DFT results

DFT (PBEsol) run on As6BGa5 (space group #156) finished: cell volume per atom = 21.5 Å^3/atom